At the transition-state theory on r²SCAN+rVV10 level, the reaction O-[C6H15Si]* + HfCp(NMe2)3 → O-Hf(C5H5)(NMe2)2* + [C6H15Si]NMe2 (HfCp(NMe2)3 = (cyclopentadienyl)tris(dimethylamido)hafnium) at a full inhibitor layer of butyl(dimethylamino)dimethylsilane (bound by SiMe2(nBu)(NMe2) + H* → SiC6H15* + C2H7N; 2.1 per nm²) on amorphous SiO2 with 4.1 OH per nm² (1.45 nm² cell, gas at 10 Pa) (remark: not checked against measurements; a higher saddle may lie on the way; a spectator ligand has slipped on or left its metal; from a constrained structure, not a true saddle; one patch of a glass that a learned potential made; the separated products may be too high; the slab has a lower form; with estimated vibrations) shows a log10 of the net rate per site in s⁻¹, ignoring competing reactions (150 °C) of -32.2, a log10 of the net rate per site in s⁻¹, ignoring competing reactions (250 °C) of -26.9 and a log10 of the net rate per site in s⁻¹, ignoring competing reactions (350 °C) of -23.3.